SrLa$_{2}$InO (space group P4/mmm, tetragonal) by r²SCAN+rVV10 → 11 component of the elastic stiffness tensor in Voigt notation 126 GPa, 12 component of the elastic stiffness tensor in Voigt notation 40.2 GPa, 13 component of the elastic stiffness tensor in Voigt notation 33.7 GPa, 33 component of the elastic stiffness tensor in Voigt notation 105 GPa, 44 component of the elastic stiffness tensor in Voigt notation 41.5 GPa, 66 component of the elastic stiffness tensor in Voigt notation 37.9 GPa